Computed values

With r²SCAN+U, we obtain for LiNi2CrO4 (I4/mmm) a largest atom-resolved magnetic moment of 2.44 μ_B, a magnetization of 0.00 T and a FM stabilisation energy against the most favourable competing order of -97 meV per magnetic atom. With r²SCAN, we obtain for LiCu3Ti5O6 (I4mm) (remark: the magnetic order is undecided) a largest atom-resolved magnetic moment of 0.42 μ_B, a magnetization of 0.00 T, an absolute value of the spin polarization at E_F of 0.0 % and a FM stabilisation energy against the most favourable competing order of -10 meV per magnetic atom. Calculations on NaOs2O5Cl2 (Amm2) with r²SCAN yield a largest atom-resolved magnetic moment of 0.47 μ_B, a magnetization of 0.00 T, an absolute value of the spin polarization at E_F of 0.0 % and a FM stabilisation energy against the most favourable competing order of -7.8 meV per magnetic atom. With r²SCAN, we obtain for MoCrP2 (Imm2) a largest atom-resolved magnetic moment of 1.26 μ_B, a magnetization of 0.00 T, an absolute value of the spin polarization at E_F of 0.0 % and a FM stabilisation energy against the most favourable competing order of -18 meV per magnetic atom. With r²SCAN, we obtain for full-Heusler Co2MnSb a largest atom-resolved magnetic moment of 3.60 μ_B, a magnetization of 1.31 T, an absolute value of the spin polarization at E_F of 100 % and a FM stabilisation energy against the most favourable competing order of 210 meV per magnetic atom. Calculations on La2P (#166) with r²SCAN+rVV10 yield a largest atom-resolved magnetic moment of 0.05 μ_B, a magnetization of 0.06 T and an absolute value of the spin polarization at E_F of 4 %. Calculations on WC-type TaC with r²SCAN yield a largest atom-resolved magnetic moment of 0.26 μ_B, a magnetization of 0.33 T, an absolute value of the spin polarization at E_F of 10 % and a FM stabilisation energy against the most favourable competing order of 32 meV per magnetic atom. Calculations on TiVRu2 (#225) with r²SCAN yield a largest atom-resolved magnetic moment of 0.67 μ_B, a magnetization of 0.00 T, an absolute value of the spin polarization at E_F of 0.0 % and a FM stabilisation energy against the most favourable competing order of -12 meV per magnetic atom. Calculations on KMo2TcTe3 (#11) with r²SCAN+rVV10 (remark: the magnetic order is undecided) yield a largest atom-resolved magnetic moment of 0.06 μ_B, a magnetization of 0.01 T, an absolute value of the spin polarization at E_F of 16 % and a FM stabilisation energy against the most favourable competing order of 0.0 meV per magnetic atom. Calculations on Nb6PtAl (#200) with r²SCAN (remark: the magnetic order is undecided) yield a largest atom-resolved magnetic moment of 0.07 μ_B, a magnetization of 0.07 T, an absolute value of the spin polarization at E_F of 20 % and a FM stabilisation energy against the most favourable competing order of 1 meV per magnetic atom. With r²SCAN+U, we obtain for Li2TlFeF6 (R-3) (remark: the magnetic order is undecided) a largest atom-resolved magnetic moment of 4.10 μ_B, a magnetization of 0.00 T and a FM stabilisation energy against the most favourable competing order of 0.0 meV per magnetic atom. With r²SCAN+rVV10, we obtain for Na4PtH4 (I4/m) a largest atom-resolved magnetic moment of 0.04 μ_B, a magnetization of 0.04 T and an absolute value of the spin polarization at E_F of 8 %. Calculations on CeRhSn (#189) with r²SCAN (remark: the magnetic order is undecided) yield a largest atom-resolved magnetic moment of 0.74 μ_B, a magnetization of 0.00 T, an absolute value of the spin polarization at E_F of 0.0 % and a FM stabilisation energy against the most favourable competing order of -1 meV per magnetic atom. With r²SCAN+U, we obtain for MnF4 (Pna21) a largest atom-resolved magnetic moment of 2.35 μ_B, a magnetization of 0.00 T and a FM stabilisation energy against the most favourable competing order of -4 meV per magnetic atom. With r²SCAN+rVV10, we obtain for Mn2TlAsSe (I4mm) a largest atom-resolved magnetic moment of 3.95 μ_B, a magnetization of 0.00 T and a FM stabilisation energy against the most favourable competing order of -460.6 meV per magnetic atom. Calculations on Ti2Ga (#194) with r²SCAN yield a largest atom-resolved magnetic moment of 0.34 μ_B, a magnetization of 0.16 T, an absolute value of the spin polarization at E_F of 22 % and a FM stabilisation energy against the most favourable competing order of 1 meV per magnetic atom.